Calculated properties

## ordered In0.8Al0.2P0.8Sb0.2 (Imm2)
PET-OMat-S (machine-learned potential) results
elastic Debye temperature: 272.6 K

## Pd4PtNb (Cmmm)
r2SCAN results
elastic Debye temperature: 333.2 K

## RhSc2GeSi (C2/m)
PBEsol results
elastic Debye temperature: 458.6 K

## NiBeMg5O8 (Immm)
PBEsol results
elastic Debye temperature: 806.0 K

## MnFe3CoPd2Ni (C2/m)
MACE-MPA-0 (machine-learned potential) results
elastic Debye temperature: 391.3 K

## BiScO4 (P2/c)
PBEsol results
elastic Debye temperature: 430.9 K

## Al2In3N3P2 (Cm)
PET-MAD-S 1.6 (machine-learned potential) results
elastic Debye temperature: 428.4 K

## K2TeI3Br (Fmm2)
HSE06 results
elastic Debye temperature: 96.30 K

## CaPdCuZn (R3m)
PBEsol results
elastic Debye temperature: 266.6 K

## Mo10W (C2/m)
PBEsol results
elastic Debye temperature: 448.3 K

## NiRu3Zr2SiGe2 (Pm)
r2SCAN results
elastic Debye temperature: 353.6 K

## PbCdRb2 (Cmcm)
PET-OMat-S (machine-learned potential) results
elastic Debye temperature: 105.2 K